Ta4Rh3Au5 (Cm) | PET-OMat-S (machine-learned potential) | shear modulus (VRH average): 49.14 GPa | aggregate Young's modulus Y (VRH): 135.8 GPa | highest phonon frequency at q = 0 for the cell used in the calculation: 185.2 cm-1 | energy of mixing ΔE_mix (reference states: TaRh2 and TaAu2, both in space group Cmcm): 23.16 meV per atom | VRH Poisson's ratio: 0.382 | longitudinal acoustic velocity (polycrystalline average): 3.930 km/s
AgHg2GaS4 (I-42m) | PET-OMat-S (machine-learned potential) | cell volume per atom: 24 Å³ per atom
AlBN2 (Pmn2_1) | GLLB-SC | calculated bandgap energy: 7.0 eV
TiAg3 (P6_3/mmc) | PBEsol+SOC | magnetization M: 0.2 Bohr magnetons per atom